First-principles data

| compound | space group | functional | ρ [g/cm³] | decomposition energy (negative if stable) [meV atom⁻¹] | DOS at EF [per eV per atom] |
|---|---|---|---|---|---|
| Li2Cu3Ga | R-3m, #166 | GGA-PBEsol | 5.55 | 9 | 0.27 |